compound  system  method  result
intermediate in aqueous OH⁻ etching of the Si-N bond of SiF3-NHSiH3, a silicon nitride cluster model  1 further explicit water, etchant at 1 mol/L, associative path; at this point: adduct  B3LYP-D4/C-PCM  Si–N_LG distance (LG: leaving group) 1.725 angstrom; new Si–O bond length 1.686 angstrom; new bond–leaving group bond angle 125 °
second intermediate in the aqueous cleavage of the Si-N bond of Si(NH2)(OH)2-NH2 (a cluster model of silicon nitride) by F⁻ with NH4⁺  3 further explicit waters, etchant at 1 mol/L, its parts already together, associative path; at this point: adduct  B3LYP-D4/C-PCM  Si–N_LG distance (LG: leaving group) 1.977 angstrom; new Si–F bond length 1.716 angstrom; new bond–leaving group bond angle 179 °
third transition state in the aqueous cleavage of the Si-N bond of SiF2-NH in the ring SiF2NH(SiH2NH) (a cluster model of silicon nitride) by HF  3 further explicit waters, etchant at 1 mol/L, associative path; at this point: Si-N breaks  B3LYP-D4/C-PCM  Si–N_LG distance (LG: leaving group) 2.512 angstrom; imaginary frequency (absolute value) 169 cm^-1
the second transition state in the aqueous cleavage of the Si-N bond of SiF3-N(SiH3)2 (a cluster model of silicon nitride) by F⁻  1 further explicit water, etchant at 1 mol/L, associative path; at this point: Si-O forms  B3LYP-D4/C-PCM  Si–N_LG distance (LG: leaving group) 1.755 angstrom; imaginary frequency (absolute value) 61 cm^-1; bond-forming Si–O distance 2.683 angstrom; angle between the incoming and leaving groups at the reaction center 180 °
the intermediate in the aqueous cleavage of the Si-N bond of Si(CH2SiH3)(OH)2-NHSiH3 (a cluster model of SiCN) by H2F3⁻  3 further explicit waters, etchant at 1 mol/L, associative path; at this point: adduct  B3LYP-D4/C-PCM  Si–N_LG distance (LG: leaving group) 2.104 angstrom; new Si–F bond length 1.702 angstrom; new bond–leaving group bond angle 176 °
third intermediate in the aqueous cleavage of the Si-N bond of Si(OPO(OH)2)(OH)2-NHSiH3 (a cluster model of nitride in phosphoric acid) by HF with H3PO4  3 further explicit waters, etchant at 1 mol/L, its parts already together, associative path; at this point: adduct  B3LYP-D4/C-PCM  Si–N_LG distance (LG: leaving group) 1.970 angstrom; new Si–F bond length 1.713 angstrom; new bond–leaving group bond angle 179 °
the second transition state in the aqueous cleavage of the Si-N bond of Si(OPO(OH)2)(OH)2-NHSiH3 (a cluster model of nitride in phosphoric acid) by F⁻ with NH4⁺  3 further explicit waters, etchant at 1 mol/L, its parts already together, associative path; at this point: Si-N breaks  B3LYP-D4/C-PCM  Si–N_LG distance (LG: leaving group) 2.933 angstrom; imaginary frequency (absolute value) 85 cm^-1
INT1 for NH3-aided hydrolysis of the Si–N bond in Si(CH3)(NH2)2–NHSiH3 (SiCN cluster model) in water  3 further explicit waters, etchant at 1 mol/L, associative path; at this point: adduct  B3LYP-D4/C-PCM  Si–N_LG distance (LG: leaving group) 1.764 angstrom; new Si–O bond length 1.887 angstrom; new bond–leaving group bond angle 84 °